Computed values

We ran r2SCAN with HSE06 band edges on Al-site Co in Sr3Al2P4 (#15) and found that its 0–0 transition energy for electron capture starting from charge state 0 is 1.42 eV, its relaxation energy for electron capture in charge state 0 is 0.35 eV, its mean phonon energy Eph for capture of an electron by the 0 charge state is 29 meV, its lower bound on the HR factor for electron capture at charge 0 is 12.0, its classical barrier for electron capture by multiphonon emission at a center of charge 0 is 0.83 eV and its emission peak energy for radiative electron capture in charge state 0 is 1.07 eV.
We ran r2SCAN on dilute-limit Pt incorporation in Sc8C4N (#166) (remark: it replaces N) and found that its enthalpy of solution at saturation is 0.98 eV and its solute relaxation volume is 22.5 Å³ per solute atom.
When C_i diffusion in diamond-cubic germanium (charge state 0, unpaired electrons: 2) is calculated with RPA+ on r2SCAN's orbitals, the three-dimensional diffusion barrier is 0.54 eV.
We ran r2SCAN on the Mn2Al3(110) surface (#213) (a half layer of Al termination above Al) and found that its shift of the outer Al atoms toward the vacuum, relative to the slab midplane is -0.13 Å.
We ran r2SCAN+rVV10 on the C2H5KN3O3PS2(001) surface (#2) (H termination above HS, from the bulk band edges) and found that its VBM depth below vacuum is 5.77 eV.
We ran r2SCAN with HSE06 band edges on an O interstitial in AuAsO4 (#15) (in equilibrium with the phases into which the crystal would decompose) (remark: further charges may be stable) and found that its charge-state +2 formation energy (EF at the VB maximum) is 1.23 eV, its charge-state +1 formation energy (EF at the VB maximum) is 1.20 eV, its charge-state 0 formation energy (EF at the VB maximum) is 2.23 eV and its charge-state -1 formation energy (EF at the VB maximum) is 5.11 eV.
When a Se interstitial in Mg3HgSe4 (#215) is calculated with r2SCAN+rVV10 with HSE06 band edges, the number of unpaired spins in charge state +2 is 0.00, the number of unpaired spins in charge state +1 is 1 and the number of unpaired spins in charge state 0 is 0.00.
We ran r2SCAN+rVV10 on the (110) facet of phosphorus heptabromide (PBr7) (#62) (a half layer of Br termination above a half layer of Br, Br, Br, a half layer of Br, a half layer of Br and P) and found that its occupied surface-state level above the bulk VBM is 0.36 eV and its direction-averaged surface stress (tensile positive) is 0.2 N/m.